Simulation summary

hexagonal Y₂Ag (P6̄2m, hexagonal), at p = 4 GPa by hybrid DFT (HSE06) -> calculated band gap Eg 0.00 eV
orthorhombic La₂Y₄Au₄ZnAgIn₆ (Imm2, orthorhombic) by hybrid DFT (HSE06) -> calculated band gap Eg 0.00 eV
CuAu-ordered Ga2PAs (P-4m2), -2% biaxial strain in the (001) plane by GW (G0W0@PBE) -> calculated band gap Eg 1.52 eV [experiment: unstrained GaP0.5As0.5 (alloy, F-43m): band gap = 2.05 eV]
rhombohedral K₃TaSeTe₃ (R3m, rhombohedral) by hybrid DFT (HSE06) -> calculated band gap Eg 1.95 eV
HgSbAs (P3m1) by hybrid DFT (HSE06) (remark: doubtful: it relaxed to a cell whose proportions differ from the given one's by over 8%) -> calculated band gap Eg 0.00 eV
C10H8N2S2 (P21/c), at 0.5 GPa by LC-ωPBE -> calculated band gap Eg 8.47 eV
monoclinic HfMoSnS₆ (Cm, monoclinic) by TM -> calculated band gap Eg 0.00 eV
tetragonal CaHfN₂ (P4/nmm, tetragonal) by HLE17 -> calculated band gap Eg 2.09 eV
orthorhombic Nb₃W₂Mo₃ (Immm, orthorhombic) by r2SCAN+rVV10 -> calculated band gap Eg 0.00 eV
C2N2Se3 (Pnma), at 3 GPa by r2SCAN+D4 -> calculated band gap Eg 2.00 eV
T′-La2CuO4 (I4/mmm), -0.8% biaxial strain in the (100) plane by PBEsol+DMFT -> calculated band gap Eg 0.00 eV
monoclinic C₁₈H₁₄N₂S₄ (P2₁/c, monoclinic), -1% (100) biaxial strain by r2SCAN+D3(BJ) -> calculated band gap Eg 2.34 eV